First-principles data

* am-InGaZnO4 with a surface OH concentration of 6.9 per nm², surface O atom (bonded to Zn and Ga, and to Ta of the adsorbate; 0.2 Å below the adsorbate-free surface's top heavy atom) beside reacted Ta(NMe2)5 (turned into C10H31N5Ta (with H from the slab, on Ga and O)), coverage 0.86 × 10¹⁴ cm⁻²: PBEsol ΔSCF on r2SCAN+rVV10 geometries (remark: its lab check passed, but had no case like this; one small patch, and a learned potential made the glass; the surface is metastable, as it has a lower form; other products may be lower) binding energy Eb of the oxygen 1s level with respect to the vacuum level of the surface without adsorbates (calibrated to one measured line) 534.98 eV, O 1s core-level shift with respect to the substrate line 0.34 eV
* 4H-SiC, F-vacancy pair (F_C–V_C), lowest-energy structure taken separately for each charge: r²SCAN (remark: its two charges lie on unlike sites or axes; not checked against measurements) (+/0) defect level above the top of the valence band 1.73 eV, pressure coefficient of ε(+1/0) − EV 5 meV/GPa, d(EC − ET)/dp, +1/0 level -3 meV/GPa
* pristine Cu(111), reaction Hf(OtBu)4 → C16H35HfO4* + H* (by C-H scission; Hf(OtBu)4 = tetrakis(tert-butoxo)hafnium) at a full inhibitor layer of aniline (bound by aniline → C6H6N* + ½ H2; 5.4 per nm²), less one molecule per cell,, 10 Pa gas pressure, 1.48 nm² cell: transition-state theory on r2SCAN+rVV10 (remark: not checked against measurements; with estimated vibrations) Arrhenius Ea of the reaction from the adsorbed state at 250 °C 2.77 eV, log10 of the frequency factor for reaction of the adsorbed molecule in s⁻¹ at 250 °C 11.6, log k (base 10, k in s⁻¹) for the surface reaction from the adsorbed state at 250 °C -15.1, log10 of the backward rate constant (s⁻¹) at 250 °C 8.5, base-10 logarithm of the reactive sticking coefficient, 250 °C -29.0
* bixbyite In2O3 in Ia-3, No. 206, F-F pair (F_O–F_i), charge +1, spin 1/2, about C1 symmetry, nucleus: O with 4 In at 2.21 to 2.26 Å and 1 O at 2.46 Å, 2.46 Å from the atom with the most spin: r2SCAN on HSE06 geometries e²qQ/h for ¹⁷O -6.05 MHz, Voronoi spin population of the atom 0.330 electrons
* PH3/Si(100)-(2×1)-H (one H bonded to each dimer atom), adsorbed without dissociation, 0.85/nm²: CCSD(T)-corrected RPA+rSE//r2SCAN+rVV10 (remark: not checked against measurements) adsorption energy (negative if bound) -0.24 eV
* gaseous Nb(SiH3)Cl4⁺, doublet, rearranged, cation of: tetrachloro(silyl)niobium: ωB97X-D3(BJ) interatomic distance d(Nb-Si) 3.829 Å, minimum internuclear distance r_min(Nb–Cl) 2.213 Å
* Si (Fd-3m) with Ge on 3.12% of the Si sites (1.5×10²¹ cm⁻³), periodic array of neutral dopants, at the undoped r2SCAN lattice, no spin-orbit coupling: r²SCAN (remark: the same calculation in HSE06 missed its lab check) calculated change in the gap between the host-like VBM and CBM on doping -0.010 eV
* five-coordinate site of α-AlF3(01-12), reaction Al(Me2amd)2* + F* + H(Me2amd)(g) → Al(Me2amd)3* + HF(g) (Me2amd = N,N'-dimethylacetamidinate) at a top Al atom (originally bonded to 5 F), 1.92 nm^2 surface supercell: HSE06-D3(BJ)//r2SCAN+rVV10 (remark: not checked against measurements; a state may be metastable) ligand-uptake reaction energy 0.93 eV
* amorphous oxide with a metal composition of In:Ga:Zn = 4:2:3, O atom (neighbours Zn at 2.02 Å (which has 4 O), Zn at 2.05 Å (4 O), Zn at 2.11 Å (4 O), In at 2.13 Å (5 O); 2.62 Å from the defect) at an O vacancy (charge 0; the missing O was bonded to 2 In, 1 Ga and 1 Zn; nearest metals In at 1.7 Å, Zn at 1.9 Å, In at 2.5 Å, Ga at 2.6 Å and Zn at 3.5 Å), broadened by 1 eV, energy scale aligned to the experimental peak of ZnO: r2SCAN with half a core hole (remark: such values missed their lab check; a learned potential made the glass; it may ionize in a larger cell) onset energy of the oxygen K-edge NEXAFS spectrum at the 0.25 Mb level 530.79 eV, E_centroid (O K-edge XAS, 528–548 eV) 538.36 eV, energy position of peak 1 of 2 in the O K-edge X-ray absorption near-edge structure 534.6 eV, photon energy of O K-edge absorption peak 2 of 2 538.4 eV
* TiN (100), bare, reaction MoCl5 → MoCl4* + Cl* at a full inhibitor layer of 1,2,4-triazole (bound by triazole → C2H2N3* + ½ H2; 5.6 per nm²), simulation cell cross-section 1.78 nm²: r2SCAN+rVV10 (remark: its electronic state is in doubt) partial charge of the reacting Ti atom at the transition state from Bader analysis 1.99 e, partial charge of the reacting Mo atom at the transition state from Bader analysis 1.98 e, partial charge of the reacting Cl atom at the transition state from Bader analysis -0.68 e
* SiH3Cl/C54-TiSi2(001), clean surface, coverage 0.64 per nm², reacted: split into SiH3 (on Si and Ti) and Cl (on Ti), 1 Si-Cl bond opened: rev-vdW-DF2 (remark: not checked against measurements; the thin slab distorts; the surface is metastable, as it has a lower form; other products may be lower) reaction energy for chemisorption from the gas, with reaction at the surface (negative = exothermic) -2.32 eV
* gas-phase DEA reaction AlI3 + e⁻ → AlI2 + I⁻: CCSD(T)//ωB97X-D3(BJ) (remark: not checked against measurements) thermochemical threshold at 0 K 0.37 eV
* the fourth transition state in the aqueous oxidation of the Ge-Si bond of GeH2(SiH3)-SiH3 (a cluster model of SiGe) by H2O2 with F⁻, 3 further explicit waters, etchant at 1 mol/L, its parts already together, multistep oxidation; at this point: Ge-O forms, O-O breaks and H transfer: B3LYP-D4/C-PCM Ge–Si_LG distance (LG: leaving group) 5.267 Å, magnitude of the imaginary vibrational frequency 519 1/cm, interatomic distance r(Ge-O) for the developing bond 2.758 Å, angle θ between the incipient bond and the bond to the leaving group (LG) 48 degrees
* beta-Si3N4, N on the Si site, charge -2, spin 1/2, about C1 symmetry, nucleus: Si with 4 N at 1.71 to 1.74 Å, 2.52 Å from the atom with the most spin: r2SCAN on HSE06 geometries Voronoi spin population of the atom 0.019 electrons
* Ni1 Si2 in Fm-3m, No. 225, W interstitial: r2SCAN + defect scattering theory (remark: not checked against measurements; the real crystal may never be dilute in its defects) dilute-limit defect resistivity per at.% 22.7 μΩ cm per at.%
* gaseous CH2FBr, name: bromofluoromethane: r2SCAN-D4//ωB97X-D3(BJ) (remark: this method's mean absolute error is over its lab check's limit) vertical ionisation energy (VIE) 10.74 eV